First-principles data

Compound  Space group  System  Method  Remark  Net magnetic moment [μB/atom]  observed
half-Heusler MnPtSb  -  -  WC  -  1.3  saturation moment per atom 1.33 μB (C1_b half-Heusler)
Y₂Mn₃Sb₃O₁₄  C2/m  -  r2SCAN  -  0.2  -
Ti₄Cr₂Ge₅  Ibam  -  PBE  -  0.0  -
briartite (Cu₂FeGeS₄)  -  -  PBEsol  -  0.5  -
CrB-type NdGa  -  -1% biaxial strain in the (010) plane  PBE  -  1.9  -
MgCr₃Fe₂O₈  Cm  -  PBE+U  -  0.4  -
EuFe₂PAs  I4mm  -  WC  -  1.4  -
SrY₂FeO₅  P4/mbm  -  PBE+U  -  0.4  -
hexagonal close-packed Ni  -  +1.5% biaxial strain in the (0001) plane  PBEsol  -  0.6  unstrained Ni (phase not stated): saturation moment per atom 0.62 μB (total moment, spin plus orbital)
Mn2Fe2PtNi5  P4mm  +1% uniaxial strain along [001]  PBE  -  1.6  -
MnTe  P6₃/mmc  at 3 GPa  r2SCAN  -  0.0  -
CsCl-type CoSi  Pm3̄m  -  HSE06  -  0.5  -
BaMnAsCl  Cm  +1.2% biaxial strain in the (001) plane  HSE06  -  0.0  -
ReMnPt₄Ga₂  R3̄m  at 1.5 GPa  PBE  doubtful: the cell may not be fully relaxed  0.7  -
EuYN₂  P6̄m2  at 5 GPa  PBEsol  -  1.5  -
VFeTiO₅  Cm  -  PBEsol  -  0.0  -
Fe₂SeTe  P3̄m1  -  PBEsol  -  1.1  -
MgCoO₂  Pmc2₁  -2.25% biaxial strain in the (001) plane  PBEsol  -  0.0  -
FeZnO2  P-6m2  -  r2SCAN  not the ground state  1.0  -
D03 Fe₃Ni  -  at 6 GPa  LDA  -  2.1  -
Co₃Fe  Pm3̄m  on the lattice of Pt3Fe  PBEsol  -  2.0  -
Sb₂FeAlO₆  C2/m  -  LAK  doubtful  0.2  -
Mg₂LaNi₉  R3̄m  -  PW91  doubtful  0.0  -
MnFe₂Co  P2/m  -2% biaxial strain in the (001) plane  r2SCAN  -  2.5  -